DFT results

Q: What does r²SCAN+U give for Cu5O2(PO4)2 (P-1)?
A: The magnetic moment is 0.00 μB/atom.

Task: estimate the r²SCAN+U result for Li2CoF4 (Imma) (remark: without scattering by spins).
Answer: BTE-calculated LTC along the a axis at 300 K using r2SCAN+U 4.42 W m-1 K-1, lattice thermal conductivity along the b axis at 300 K (BTE, r2SCAN+U) 6.24 W m-1 K-1, r²SCAN+U Boltzmann transport lattice thermal conductivity κ_lat along [001] at 300 K 4.19 W m-1 K-1, maximum directional κL at 300 K from the r2SCAN+U phonon Boltzmann transport equation 6.24 W m-1 K-1 and average lattice thermal conductivity of the isotopically pure crystal at 300 K (BTE, r2SCAN+U) 4.96 W m-1 K-1